monocation [BaCl(H2O)7]⁺ in water solution, dodecahedral, S = 0 by B3LYP-D4/C-PCM with 12 explicit outer waters (remark: a structure keeps a stray imaginary mode) => mean bond length ⟨Ba–Cl⟩ 3.228 angstrom, mean Ba–O(H2O) bond length 2.863 angstrom, no. of H-bonds donated to outer H₂O 13, number of hydrogen bonds accepted from outer-sphere water molecules 7